First-principles data

## ZnInGaO4 (R3m), Ti on Zn's site, ordered model, charge +2, no free-carrier scattering, 1e20 defects/cm³, averaged over directions
PBEsol (partly with r2SCAN force constants) + T-matrix and Boltzmann transport results
remark: the same calculation in r2SCAN missed its lab check on dopants that give free carriers; the real, disordered material conducts heat much less well
lattice thermal conductivity at 300 K (with only the defect's mass change): 22.9 W/(m K)

## aluminum nitride (AlN), Zr replacing Al (Zr_Al), q = +1, defect density 1×10²⁰ cm⁻³, without phonon-carrier scattering, orientational average
r2SCAN + T-matrix and Boltzmann transport results
remark: this method missed its lab check on dopants that give free carriers
lattice thermal conductivity at 300 K (with only the defect's mass change): 162 W/(m K)

## indium phosphide (InP)
HSE06 (partly with r2SCAN force constants) + Boltzmann transport (3- and 4-phonon scattering) results
remark: only informally compared with measurements
lattice thermal conductivity at 300 K (isotopically pure): 72.5 W/(m K)

## 4H-SiC, Mn-on-C substitution, 4H polytype, quasi-cubic (k) C site, charge +2, 3 unpaired electrons, Mn relaxed off the site, like an interstitial beside a vacancy, no free-carrier scattering, 1e20 defects/cm³, averaged over directions
r2SCAN + T-matrix and Boltzmann transport results
remark: this method missed its lab check on dopants that give free carriers; the defect's scattering is probably a little low; leaves out scattering by the defect's spin or reorientation
lattice thermal conductivity at 300 K (free paths limited by boundaries to 20 nm): 21.3 W/(m K)
lattice thermal conductivity at 300 K (free paths limited by boundaries to 100 nm): 39.1 W/(m K)
lattice thermal conductivity at 300 K (free paths limited by boundaries to 1000 nm): 62.5 W/(m K)

## diamond (C), substitutional Pt (Pt_C), q = +1, 1 unpaired spin, defect density 1e20 cm⁻³, without phonon-carrier scattering
HSE06 (partly with r2SCAN force constants) + T-matrix and Boltzmann transport results
remark: the same calculation in r2SCAN missed its lab check on dopants that give free carriers; leaves out scattering by the defect's spin or reorientation; rough, as its electronic state depends on the k-points; the force constants are rough
lattice thermal conductivity at 300 K (with only the defect's mass change): 520 W/(m K)
lattice thermal conductivity at 300 K (with only the defect's force-constant change): 510 W/(m K)

## sapphire (Al2O3), Sr replacing Al (Sr_Al), orientationally averaged, 1×10²⁰ cm⁻³ defects in the -1 charge state, Sr displaced from the lattice site on relaxation, without phonon–carrier scattering
r2SCAN + T-matrix and Boltzmann transport results
remark: this method missed its lab check on dopants that give free carriers; the defect's scattering is probably a little low
lattice thermal conductivity at 300 K (free paths limited by boundaries to 20 nm): 10.4 W/(m K)
lattice thermal conductivity at 300 K (free paths limited by boundaries to 100 nm): 16.0 W/(m K)
lattice thermal conductivity at 300 K (free paths limited by boundaries to 1000 nm): 22.9 W/(m K)

## BN (F-43m), P replacing B (P_B), uncharged
HSE06 (partly with r2SCAN force constants) + T-matrix and Boltzmann transport results
remark: the same calculation in r2SCAN missed its lab check; from a small supercell, whose images affect the defect strongly
lattice thermal conductivity at 300 K (1e17 defects/cm³): 903 W/(m K)
lattice thermal conductivity at 300 K (1e18 defects/cm³): 884 W/(m K)
lattice thermal conductivity at 300 K (1e19 defects/cm³): 747 W/(m K)
lattice thermal conductivity at 300 K (1e20 defects/cm³): 406 W/(m K)
lattice thermal conductivity at 300 K (1e21 defects/cm³): 164 W/(m K)

## diamond-cubic Ge (Fd-3m), B on Ge's site, charge -1, no free-carrier scattering
r2SCAN + T-matrix and Boltzmann transport results
remark: this method missed its lab check on dopants that give free carriers
lattice thermal conductivity at 300 K (1e17 defects/cm³): 60.4 W/(m K)
lattice thermal conductivity at 300 K (1e18 defects/cm³): 60.1 W/(m K)
lattice thermal conductivity at 300 K (1e19 defects/cm³): 58.2 W/(m K)
lattice thermal conductivity at 300 K (1e20 defects/cm³): 47.6 W/(m K)
lattice thermal conductivity at 300 K (1e21 defects/cm³): 26.4 W/(m K)

## monoclinic Ga2O3, N replacing O (N_O), three-coordinate oxygen site (two Ga_tet neighbors), defect charge +1, N relaxed off-center, electron–phonon scattering not included, 1 × 10²⁰ defects per cm³, isotropic average
HSE06 (partly with r2SCAN force constants) + T-matrix and Boltzmann transport results
remark: the same calculation in r2SCAN missed its lab check on dopants that give free carriers; the defect's scattering is probably a little low
lattice thermal conductivity at 300 K (free paths limited by boundaries to 20 nm): 5.10 W/(m K)
lattice thermal conductivity at 300 K (free paths limited by boundaries to 100 nm): 8.06 W/(m K)
lattice thermal conductivity at 300 K (free paths limited by boundaries to 1000 nm): 12.2 W/(m K)

## wurtzite GaN (P63mc), Na on Ga's site, charge -2, no free-carrier scattering, 1e20 defects/cm³, averaged over directions
HSE06 (partly with r2SCAN force constants) + T-matrix and Boltzmann transport results
remark: the same calculation in r2SCAN missed its lab check on dopants that give free carriers
lattice thermal conductivity at 300 K (with only the defect's mass change): 177 W/(m K)

## indium arsenide (InAs), F replacing As (F_As), neutral charge state, relaxed off-site F, interstitial-vacancy-like configuration
PBEsol (partly with r2SCAN force constants) + T-matrix and Boltzmann transport results
remark: the same calculation in r2SCAN missed its lab check; the host's gap nearly or wholly closes in this functional; rough, as an atom is too loosely held to be harmonic
lattice thermal conductivity at 300 K (1e17 defects/cm³): 20.7 W/(m K)
lattice thermal conductivity at 300 K (1e18 defects/cm³): 19.9 W/(m K)
lattice thermal conductivity at 300 K (1e19 defects/cm³): 15.4 W/(m K)
lattice thermal conductivity at 300 K (1e20 defects/cm³): 7.57 W/(m K)
lattice thermal conductivity at 300 K (1e21 defects/cm³): 2.84 W/(m K)

## bixbyite In2O3 (Ia-3), interstitial Zn, charge +2, no free-carrier scattering, 1e20 defects/cm³
r2SCAN + T-matrix and Boltzmann transport results
remark: this method missed its lab check on dopants that give free carriers; the defect's scattering is probably a little low
lattice thermal conductivity at 300 K (free paths limited by boundaries to 20 nm): 3.03 W/(m K)
lattice thermal conductivity at 300 K (free paths limited by boundaries to 100 nm): 4.40 W/(m K)
lattice thermal conductivity at 300 K (free paths limited by boundaries to 1000 nm): 6.87 W/(m K)

## rutile SnO2, Sb replacing Sn (Sb_Sn), q = +1, defect density 1×10²⁰ cm⁻³, without phonon-carrier scattering, orientational average
r2SCAN + T-matrix and Boltzmann transport results
remark: this method missed its lab check on dopants that give free carriers; the defect's scattering is probably a little low
lattice thermal conductivity at 300 K (free paths limited by boundaries to 20 nm): 11.7 W/(m K)
lattice thermal conductivity at 300 K (free paths limited by boundaries to 100 nm): 22.8 W/(m K)
lattice thermal conductivity at 300 K (free paths limited by boundaries to 1000 nm): 36.2 W/(m K)

## rutile GeO2 (P42/mnm), Sb replacing Ge (Sb_Ge), q = +1, defect density 1×10²⁰ cm⁻³, without phonon-carrier scattering, orientational average
HSE06 (partly with r2SCAN force constants) + T-matrix and Boltzmann transport results
remark: the same calculation in r2SCAN missed its lab check on dopants that give free carriers; the defect's scattering is probably a little low
lattice thermal conductivity at 300 K (free paths limited by boundaries to 20 nm): 14.4 W/(m K)
lattice thermal conductivity at 300 K (free paths limited by boundaries to 100 nm): 25.5 W/(m K)
lattice thermal conductivity at 300 K (free paths limited by boundaries to 1000 nm): 38.8 W/(m K)

## wurtzite ZnO (P63mc), Li on Zn's site, charge -1, no free-carrier scattering, 1e20 defects/cm³, averaged over directions
PBEsol (partly with r2SCAN force constants) + T-matrix and Boltzmann transport results
remark: the same calculation in r2SCAN missed its lab check on dopants that give free carriers; the defect's scattering is probably a little low
lattice thermal conductivity at 300 K (with only the defect's force-constant change): 41.4 W/(m K)

## monoclinic HfO2, As replacing Hf (As_Hf), q = -1, defect density 1×10²⁰ cm⁻³, without phonon-carrier scattering, orientational average
PBEsol (partly with r2SCAN force constants) + T-matrix and Boltzmann transport results
remark: the same calculation in r2SCAN missed its lab check on dopants that give free carriers; the defect's scattering is probably a little low; the host's anharmonic force constants fit less well than usual
lattice thermal conductivity at 300 K (free paths limited by boundaries to 20 nm): 4.95 W/(m K)
lattice thermal conductivity at 300 K (free paths limited by boundaries to 100 nm): 7.67 W/(m K)
lattice thermal conductivity at 300 K (free paths limited by boundaries to 1000 nm): 10.7 W/(m K)

## magnesium oxide (MgO), Cu replacing Mg (Cu_Mg), q = -1, no scattering by free electrons or holes
PBEsol (partly with r2SCAN force constants) + T-matrix and Boltzmann transport results
remark: the same calculation in r2SCAN missed its lab check on dopants that give free carriers; the defect's scattering is probably a little low
lattice thermal conductivity at 300 K (1e17 defects/cm³): 54.2 W/(m K)
lattice thermal conductivity at 300 K (1e18 defects/cm³): 53.9 W/(m K)
lattice thermal conductivity at 300 K (1e19 defects/cm³): 52.1 W/(m K)
lattice thermal conductivity at 300 K (1e20 defects/cm³): 43.3 W/(m K)
lattice thermal conductivity at 300 K (1e21 defects/cm³): 21.6 W/(m K)

## beta-Si3N4 (P63/m), C replacing N (C_N), N site at Wyckoff 2c (3-fold axis), q = -1, without phonon–carrier scattering, orientational average
r2SCAN + T-matrix and Boltzmann transport results
remark: this method missed its lab check on dopants that give free carriers; the defect's scattering is probably a little low; the change in the bonds probably reaches beyond the atoms calculated; this method makes the pure crystal's conductivity far too high
lattice thermal conductivity at 300 K (1e17 defects/cm³): 205 W/(m K)
lattice thermal conductivity at 300 K (1e18 defects/cm³): 205 W/(m K)
lattice thermal conductivity at 300 K (1e19 defects/cm³): 202 W/(m K)
lattice thermal conductivity at 300 K (1e20 defects/cm³): 181 W/(m K)
lattice thermal conductivity at 300 K (1e21 defects/cm³): 111 W/(m K)

## zinc-blende BAs, Fe interstitial (Fe_i), defect conc. 1E20/cm³, zero charge, 2 unpaired e⁻
r2SCAN + T-matrix and Boltzmann transport results
remark: this method missed its lab check; leaves out scattering by the defect's spin or reorientation
lattice thermal conductivity at 300 K (free paths limited by boundaries to 20 nm): 16.8 W/(m K)
lattice thermal conductivity at 300 K (free paths limited by boundaries to 100 nm): 40.5 W/(m K)
lattice thermal conductivity at 300 K (free paths limited by boundaries to 1000 nm): 78.2 W/(m K)

## zinc-blende GaAs (F-43m), F on As's site, charge +2, F relaxed off the site, no free-carrier scattering
PBEsol (partly with r2SCAN force constants) + T-matrix and Boltzmann transport results
remark: the same calculation in r2SCAN missed its lab check on dopants that give free carriers; the defect's scattering is probably a little low
lattice thermal conductivity at 300 K (1e17 defects/cm³): 35.8 W/(m K)
lattice thermal conductivity at 300 K (1e18 defects/cm³): 34.8 W/(m K)
lattice thermal conductivity at 300 K (1e19 defects/cm³): 28.7 W/(m K)
lattice thermal conductivity at 300 K (1e20 defects/cm³): 15.1 W/(m K)
lattice thermal conductivity at 300 K (1e21 defects/cm³): 5.39 W/(m K)

## cubic BP, W replacing B (W_B), q = +1, 2S = 2, no scattering by free electrons or holes
HSE06 (partly with r2SCAN force constants) + T-matrix and Boltzmann transport results
remark: the same calculation in r2SCAN missed its lab check on dopants that give free carriers; leaves out scattering by the defect's spin or reorientation; rough, as it's largely extrapolated to long waves; from a small supercell, whose images affect the defect strongly
lattice thermal conductivity at 300 K (1e21 defects/cm³): 27.4 W/(m K)

## zinc-blende Ge0.5Si0.5, B replacing Ge (B_Ge), ordered structure, -1 charge state, electron-phonon scattering neglected
PBEsol (partly with r2SCAN force constants) + T-matrix and Boltzmann transport results
remark: the same calculation in r2SCAN missed its lab check on dopants that give free carriers; the real, disordered material conducts heat much less well
lattice thermal conductivity at 300 K (1e17 defects/cm³): 109 W/(m K)
lattice thermal conductivity at 300 K (1e18 defects/cm³): 108 W/(m K)
lattice thermal conductivity at 300 K (1e19 defects/cm³): 100 W/(m K)
lattice thermal conductivity at 300 K (1e20 defects/cm³): 66.8 W/(m K)
lattice thermal conductivity at 300 K (1e21 defects/cm³): 27.4 W/(m K)

## gallium phosphide (GaP), W replacing Ga (W_Ga), q = -1, defect density 1×10²⁰ cm⁻³, without phonon-carrier scattering
PBEsol (partly with r2SCAN force constants) + T-matrix and Boltzmann transport results
remark: the same calculation in r2SCAN missed its lab check on dopants that give free carriers; the defect's scattering is probably a little low; from a small supercell, whose images affect the defect strongly
lattice thermal conductivity at 300 K (free paths limited by boundaries to 20 nm): 6.21 W/(m K)
lattice thermal conductivity at 300 K (free paths limited by boundaries to 100 nm): 12.7 W/(m K)
lattice thermal conductivity at 300 K (free paths limited by boundaries to 1000 nm): 22.6 W/(m K)